First-principles data

tetragonal BiTi2 in I4/mmm, at 8 GPa | DFT-LDA | electronic density of states near the Fermi level (within about 0.2 eV) 1.215 states/eV per atom
tetragonal Ba2P2O5 in P4/mmm, on the lattice of Ba2V2O5 | HSE06 hybrid DFT | electronic density of states near the Fermi level (within about 0.2 eV) 0.052 states/eV per atom
monoclinic ZrSnSe3Te in Pm | MS-B86bl | electronic density of states near the Fermi level (within about 0.2 eV) 0.166 states/eV per atom
orthorhombic IrCrTe in Cmcm, at 6 GPa | rVV10 | electronic density of states near the Fermi level (within about 0.2 eV) 0.454 states/eV per atom
BaAu in Pm-3m | BEEF-vdW | electronic density of states near the Fermi level (within about 0.2 eV) 0.903 states/eV per atom | ⟨v_F⟩ 5.679 10⁵ m/s | G_VRH 13.79 GPa | VRH Young's modulus 35.95 GPa | relative total energy (Pnma phase taken as zero) 13.41 meV per atom | Poisson's ratio ν_H in the Hill approximation 0.303
orthorhombic Cr5Ge in Cmmm, on the lattice of Cr5Si | r2SCAN meta-GGA | electronic density of states near the Fermi level (within about 0.2 eV) 0.417 states/eV per atom
tetragonal AgRbBr3 in I4/m, +2% uniaxial strain along [100] | HSE06 hybrid DFT | electronic density of states near the Fermi level (within about 0.2 eV) 0.164 states/eV per atom
tetragonal MoSrAsO2 in P4/mmm | WC | electronic density of states near the Fermi level (within about 0.2 eV) 0.362 states/eV per atom
Zr3GeO in Cmcm | mBEEF | electronic density of states near the Fermi level (within about 0.2 eV) 0.359 states/eV per atom
orthorhombic Sb4S2SeTe3 in Imm2 | HSE06 hybrid DFT | electronic density of states near the Fermi level (within about 0.2 eV) 0.291 states/eV per atom
tetragonal Sn4InPd in P4/mmm | DFT-LDA | electronic density of states near the Fermi level (within about 0.2 eV) 0.415 states/eV per atom | single-crystal elastic constant C11 84.51 GPa | single-crystal elastic constant C12 66.31 GPa | single-crystal elastic constant C13 58.48 GPa | single-crystal elastic constant C33 81.27 GPa | single-crystal elastic constant C44 -10.16 GPa
monoclinic NiIrZr2Ge4 in Pm, +1.5% uniaxial strain along [001] | r2SCAN meta-GGA | electronic density of states near the Fermi level (within about 0.2 eV) 0.321 states/eV per atom | strain energy 1.574 meV per atom | longitudinal stress in uniaxial tension (+) or compression (−) 1.929 GPa
trigonal Sn2Cu2YCa in P-3m1 | DFT (PBEsol) | electronic density of states near the Fermi level (within about 0.2 eV) 0.436 states/eV per atom | G_VRH 39.44 GPa | VRH Young's modulus 97.44 GPa | single-crystal elastic constant C11 147.4 GPa | single-crystal elastic constant C12 35.36 GPa | single-crystal elastic constant C13 38.57 GPa
monoclinic NiPtZr2Si4 in Pm, +3% biaxial strain in the (100) plane, other dimensions held | DFT (PBEsol) | electronic density of states near the Fermi level (within about 0.2 eV) 0.555 states/eV per atom | strain energy 26.80 meV per atom | average in-plane normal stress (+ tensile, − compressive) 8.642 GPa
TiFeSi2 in Fm-3m | DFT-LDA | electronic density of states near the Fermi level (within about 0.2 eV) 1.064 states/eV per atom | ⟨v_F⟩ 2.375 10⁵ m/s | spin polarization near the Fermi level 58.28 % | largest on-site spin moment 0.837 μB
orthorhombic FeRhCaAsP in Imm2, +2.25% shear strain between [010] and [001] | WC | electronic density of states near the Fermi level (within about 0.2 eV) 0.459 states/eV per atom
hexagonal Co6BGe2 in P-62m | MVS | electronic density of states near the Fermi level (within about 0.2 eV) 0.960 states/eV per atom | spin polarization near the Fermi level -76.35 % | largest on-site spin moment 1.382 μB
tetragonal CoAg2SiTe4 in I-42m | r2SCAN meta-GGA | electronic density of states near the Fermi level (within about 0.2 eV) 0.211 states/eV per atom | spin polarization near the Fermi level -88.85 % | largest on-site spin moment 2.303 μB
hexagonal Al2CdB6 in P6/mmm | HSE06 hybrid DFT | electronic density of states near the Fermi level (within about 0.2 eV) 0.080 states/eV per atom
trigonal WZrSe2Te2 in P-3m1 | v2-sregTM | electronic density of states near the Fermi level (within about 0.2 eV) 0.491 states/eV per atom
Cd2AuZn3 in R-3m | BEEF-vdW | electronic density of states near the Fermi level (within about 0.2 eV) 0.261 states/eV per atom
orthorhombic In5Y3 in Cmmm | r2SCAN+SOC | electronic density of states near the Fermi level (within about 0.2 eV) 0.458 states/eV per atom
Co3Ag2Cu in C2/m, on the lattice of Co3Pt2Cu | vdW-DF-cx | electronic density of states near the Fermi level (within about 0.2 eV) 0.858 states/eV per atom | spin polarization near the Fermi level -61.44 % | largest on-site spin moment 1.608 μB
orthorhombic OsMn5 in Amm2 | optB86b-vdW | electronic density of states near the Fermi level (within about 0.2 eV) 1.238 states/eV per atom
cubic CoV in Pm-3m, +3% uniaxial strain along [111], other dimensions held | r2SCAN meta-GGA | electronic density of states near the Fermi level (within about 0.2 eV) 0.513 states/eV per atom | ⟨v_F⟩ 2.987 10⁵ m/s | spin polarization near the Fermi level 69.84 % | largest on-site spin moment 1.585 μB | μ_orb of the most magnetic element 0.043 μB | strain energy 11.57 meV per atom
tetragonal NiCuO2 in I4122, +2% biaxial strain in the (100) plane | HISS | electronic density of states near the Fermi level (within about 0.2 eV) 0.323 states/eV per atom | strain energy 4.913 meV per atom | average in-plane normal stress (+ tensile, − compressive) 4.251 GPa
cubic InWBa2O6 in Fm-3m, on the lattice of Ba2WAlO6 | rSCAN | electronic density of states near the Fermi level (within about 0.2 eV) 0.709 states/eV per atom
cubic Pb3Ba in Pm-3m | GW (G0W0@PBE) (remark: doubtful) | electronic density of states near the Fermi level (within about 0.2 eV) 0.372 states/eV per atom | ⟨v_F⟩ 4.030 10⁵ m/s
ErPtO2 in R-3m, on the lattice of ErNiO2 | PBEsol+SOC (remark: doubtful) | electronic density of states near the Fermi level (within about 0.2 eV) 1.270 states/eV per atom
orthorhombic Ta2Co4Si3Ge in Amm2, on the lattice of Co4V2Si3Ge | DFT (PBEsol) | electronic density of states near the Fermi level (within about 0.2 eV) 0.472 states/eV per atom
RhPd4Zn5 in P4/mmm | r2SCAN meta-GGA | electronic density of states near the Fermi level (within about 0.2 eV) 0.259 states/eV per atom
orthorhombic CuIrWNb in Pmm2 | MS-B86bl | electronic density of states near the Fermi level (within about 0.2 eV) 0.603 states/eV per atom | ⟨v_F⟩ 4.301 10⁵ m/s